Simulation summary

crystal; symmetry; functional; E_above_hull [meV per atom]; theoretical density [g cm⁻³]; ΔH_f (incl. SOC) [eV atom⁻¹]
MnLaTl₂Br₈; P1̄; r2SCAN+U+rVV10; 113; 5.34; -1.287